DFT results

Calculations on the reaction O-H* + In(acac)3 → O-In(acac)2* + Hacac (first ligand exchange) on hydroxylated wurtzite ZnO(0001) surface with a bridging OH density of 5.6 nm⁻² (cell cross-section 1.08 nm² parallel to the surface) with r²SCAN+rVV10 (remark: crowded by its periodic images; the polar slab has an unscreened field) yield a d(H–O) at the TS (bond formed) of 1.00 Å, a d(In–O) at the TS (bond formed) of 2.03 Å, a TS bond length of the O–H bond that is cleaved of 1.98 Å, a R(In-O) in the transition-state geometry, shorter of the two bonds broken of 2.26 Å, a transition-state interatomic distance of the In–O bond broken in the reaction, larger of two values of 3.85 Å and a lower bound on the imaginary frequency of the transition state of 75 cm⁻¹. Calculations on the reaction OH* + N2H4 → NHNH2* + H2O (surface group's replacement) on hydroxylated α-Al2O3(0001), with 15.3 bridging OH per nm² (1.37 nm² cell) with r²SCAN+rVV10 yield a TS bond length of the new H-O bond of 1.16 Å, a TS bond length of the new Al-N bond of 1.93 Å, a TS bond length of the scissile N-H bond of 1.42 Å, an interatomic Al-O distance at the TS for the shorter of two bonds that break of 1.81 Å, a transition-state Al-O bond length, longer of the two bonds broken of 3.23 Å and a lower bound on the imaginary frequency of the transition state of 965 cm⁻¹. With r²SCAN+rVV10, we obtain for the reaction OH* + AcOH → OAc* + H2O (surface group's replacement) on anatase TiO2(001) surface hydroxylated with 4.7 singly coordinated (terminal) OH per nm² (cell cross-section 1.28 nm² parallel to the surface) (remark: the saddle covers only a later part of the step) a d(H–O) at the TS (bond formed) of 0.98 Å, a d(Ti–O) at the TS (bond formed) of 2.86 Å, a TS bond length of the O–H bond that is cleaved of 1.74 Å, a TS bond length of the Ti–O bond that is cleaved of 2.02 Å and a lower bound on the imaginary frequency of the transition state of 50 cm⁻¹. With r²SCAN+rVV10, we obtain for the reaction H2O → OH* + H* (dissociative adsorption) on bare Al(111) surface (cell cross-section 1.10 nm² parallel to the surface) a TS bond length of the H–O bond that is cleaved of 1.36 Å and a lower bound on the imaginary frequency of the transition state of 1354 cm⁻¹. Calculations on the reaction O-H* + Zr(MeCp)2Me(OMe) → O-Zr(MeCp)2Me* + MeOH (first ligand exchange) on hydroxylated monoclinic ZrO2(-111), with 4.5 bridging OH per nm² (calculated in a cell of 1.33 square nanometers) with r²SCAN+rVV10 yield a TS bond length of the new H-O bond of 1.15 Å, a TS bond length of the new Zr-O bond of 2.11 Å, a TS bond length of the scissile O-H bond of 1.26 Å, a TS bond length of the scissile Zr-O bond of 2.46 Å and a lower bound on the imaginary frequency of the transition state of 668 cm⁻¹.